First-principles data

| crystal | symmetry | system | method | remark | result |
|---|---|---|---|---|---|
| SiH3 adsorbed on Si-terminated IrSi(011) (axes b < a < c) precovered with 7.6 Si per nm² | - | 1.57 nm² cell | RPBE//rev-vdW-DF2 | the same calculation in rev-vdW-DF2 missed its lab check on clean surfaces | formation energy (against SiH4(g) and H2(g)) -0.35 eV |
| Ru-site Si in amorphous Ru80P20 | - | mean value over the sites sampled | DFT-r2SCAN | not checked against measurements; a learned potential made the glass | substitution energy (against bulk Si and bulk Ru) -1.14 eV |
| In-Ga-O in the amorphous phase (In:Ga at. ratio 2:1) | - | O atom (bonded to 3 In and 1 Ga; 2.44 Å from the defect) at interstitial H (charge -1; as H on metal; nearest metals In at 1.9 Å, In at 1.9 Å, Ga at 2.6 Å, In at 3.2 Å and Ga at 3.3 Å) | LAK on r2SCAN geometries | such values missed their lab check; a learned potential made the glass; usually not the lowest form at this charge; includes a lasting rearrangement of the glass | quadrupole coupling C_Q of ¹⁷O 1.91 MHz |
| Ta (tantalum) | Im-3m | diffusion of interstitial Br | DFT-r2SCAN | not checked against measurements | migration barrier for diffusion in three dimensions (without zero-point energy) 0.70 eV; migration barrier for diffusion in three dimensions (with zero-point energy) 0.68 eV |